DFT results

O segregant at the coincidence interface between Cu(111) and β-Si3N4(0001) (interfacial solute density of one atom per 0.50 nm², 9:1 surface cells in coincidence at 0°, Si3N4 side strained by -0.3% and -0.3%) was studied in GGA-PBEsol (remark: not checked against measurements; an idealized interface, with no sites tried inside the Si3N4), where its E_seg at the most stable segregation site, relative to an interstitial site in bulk Cu (negative if bound) equals -2.67 eV.